Computed values

MgZn2Te3 (Cc) / Boltzmann equation in r²SCAN+rVV10 / κ_ph anisotropy ratio (max/min, 300 K, r2SCAN-BTE): 1.12 / lowest principal lattice thermal conductivity at 300 K from the phonon Boltzmann equation with r2SCAN force constants: 11.03 W/m-K / r2SCAN Boltzmann-equation mean phonon linewidth relative to frequency at 300 K: 1.03 % / direction-averaged lattice thermal conductivity κ_L at 300 K from dispersion-corrected r2SCAN: 11.6 W/m-K
tetragonal Ga4 Sb2 Sn1 Te1 (I-4, #82) / r²SCAN+rVV10 / ρ: 5.50 g cm⁻³ / energy above the convex hull of competing phases: 26 meV/atom / E_coh: 3.12 eV atom⁻¹
Sr2Ho3Se6 (C2/m) / linear response in r²SCAN / λ: 0.20
orthorhombic Hg1 N1 Sc2 (Cmcm, #63) / r²SCAN / E_f: -1.3 eV atom⁻¹
ZnSiN2 (Pmc21) / r²SCAN / net spin moment: 0.0 μB/atom
double perovskite Gd2ZnTiO6 / r²SCAN / ρ: 7.46 g cm⁻³ / energy above the convex hull of competing phases: 18 meV/atom / E_coh: 6.35 eV atom⁻¹
Bi2TeSe2 (Pnma) / r²SCAN / ε_∞ (r2SCAN): 16.25
monoclinic Ba1 Co3 O14 P4 (P21/c, #14) / Boltzmann equation in r²SCAN+U (remark: without scattering by spins) / ratio of maximum to minimum directional lattice thermal conductivity at 300 K from the Boltzmann transport equation with r2SCAN+U: 1.34 / r2SCAN+U BTE phonon thermal conductivity κ_ph in the direction of poorest heat conduction at 300 K: 1.95 W/m-K / mean phonon thermal conductivity κ_ph at 300 K calculated using r2SCAN with a Hubbard U correction: 2.30 W/m-K
tetragonal ordered CdSe0.8S0.2 (I-4, #82) / HSE / computed smallest valence-to-conduction band separation at the same k-point: 1.59 eV
orthorhombic Cu2 O3 Si1 (Cmc21, #36) / Boltzmann equation in r²SCAN / Wigner coherence term as a fraction of the total lattice thermal conductivity at 300 K (r2SCAN, Boltzmann transport): 9.49 % / κ_ph anisotropy ratio (max/min, 300 K, r2SCAN-BTE): 1.70 / lowest principal lattice thermal conductivity at 300 K from the phonon Boltzmann equation with r2SCAN force constants: 2.82 W/m-K / r2SCAN Boltzmann-equation mean phonon linewidth relative to frequency at 300 K: 2.82 % / orientation-averaged phonon thermal conductivity at 300 K from r²SCAN Boltzmann transport calculations: 3.73 W/m-K / average lattice thermal conductivity at 300 K for a grain size of 20 nm (r2SCAN): 2.57 W/m-K
YSbO4 (P-1) / r²SCAN / computed band gap: 3.3 eV
CaGa2Te4 (Cccm) / DD-r²SCANH with spin-orbit coupling / energy by which the lowest direct gap exceeds the band gap with the DD-r2SCANH functional: 0.27 eV
tetragonal N2 Sr1 (I4/mmm, #139) / r²SCAN+rVV10 / ρ: 4.21 g cm⁻³ / energy above the convex hull of competing phases: -204 meV/atom / E_coh: 4.58 eV atom⁻¹ / N(E_F): 0.06 per eV per atom
BaCaF4 (Cmc21) / r²SCAN+rVV10 (remark: without LO-TO splitting) / highest-frequency Γ mode without LO–TO splitting: 446 cm^-1
orthorhombic Hf3 N1 Zn1 (Cmcm, #63) / G0W0 from r²SCAN / quasiparticle band narrowing at the Fermi energy (G₀W₀ on top of r²SCAN): 1 % / occupied bandwidth from G₀W₀ on top of r²SCAN: 7.85 eV / quasiparticle residue Z_F at the Fermi surface in G₀W₀ starting from r2SCAN: 0.709
BeO (F-43m), temperature: 300 / Boltzmann equation in PET-MAD, on a structure that the potential relaxed and DFT didn't / mean lattice thermal conductivity κ_L at 300 K (BTE, machine learning potential): 275.01 W/m-K / phonon thermal conductivity in the direction of highest conductivity at 300 K from Boltzmann transport calculations with an ML potential: 275.01 W/m-K / lattice thermal conductivity along the least conductive direction at 300 K (BTE, machine-learned potential): 275.01 W/m-K / lattice thermal conductivity anisotropy ratio κ_max/κ_min at 300 K (BTE, machine-learned potential): 1.00 / Tr(κ_L)/3 of the isotope-pure crystal at 300 K from the phonon Boltzmann equation with an ML interatomic potential: 278.91 W/m-K / average fractional linewidth Γ/ω at T = 300 K from the phonon BTE with an ML potential: 0.20 % [measured: BeO (wurtzite, P63mc): thermal conductivity = 250 W/(m K) (ceramic)]
orthorhombic Er2 In2 Ni1 Sn4 (Cmmm, #65), (130)-oriented surface, spin-unpolarized / r²SCAN+rVV10 / work function Φ: 4.3 eV
CdAlSbSe (R3m) / DD-RSH-CAM with spin-orbit coupling / computed DD-RSH-CAM minimum direct gap minus fundamental gap: 0.00 eV
rhombohedral Co2 Fe3 (R-3m, #166) / r²SCAN / site magnetic moment (max.): 3.00 μB / μ_0M: 2.47 T / absolute spin polarisation at the Fermi level: 37 % / energetic preference for ferromagnetism over the lowest-lying alternative ordering: 231 meV per magnetic atom [measured: Co2 Fe3 (Im-3m): saturation magnetisation = 2.45 T (film, electrodeposited with 3 g/L reducer additive, unannealed, under 0.8% boron, VSM)]
Heusler ScNi2Al / r²SCAN+rVV10 / bulk modulus B_0: 148 GPa
tetragonal Cu5 Mg1 O8 (I-4m2, #119) / r²SCAN+U / mean free path at which the normalized cumulative κ_ph reaches 0.5 at 300 K in r²SCAN+U BTE calculations: 95.9 nm / r2SCAN+U BTE 4ph share of heat-carrying phonon scattering at T = 300 K: 7.5 % / Δκ_lat/κ_lat on full isotopic enrichment of every element (r2SCAN+U, 300 K): 1.02 %
C2H5N3S2 (P21) / r²SCAN+rVV10 / E_f: -0.2 eV atom⁻¹
β-GaTe / r²SCAN / high-frequency dielectric constant: 8.32 [measured: GaTe (C2/m): electronic permittivity = 6.2]
monoclinic Cl8 Fe2 Mn1 (C2/m, #12) / r²SCAN+U+rVV10 (remark: with a line 85% as strong at 220 cm⁻¹) / strongest IR peak wavenumber: 365 cm^-1